Computed values

Q: What does r2SCAN give for Sc₄MnMgS₈ (R3m) (300 K)?
A: The size of cubic forces relative to harmonic forces in per cent for classical thermal motion is 20, the 100 × τ_4ph⁻¹/τ_total⁻¹ for heat-carrying modes is 6 and the percentage contribution of tunneling to thermal conductivity is 7.